crystal & case & functional & remark & segregation energy from its most stable site in bulk Mo (negative if bound) (most stable site) [eV] \\
\hline
Ta at the Σ3 (112)[1-10] CTB in BCC Mo & solute coverage 1.37 atoms/nm² & r²SCAN & this method missed its lab check; the solute's site lies off the boundary plane & 0.03 \\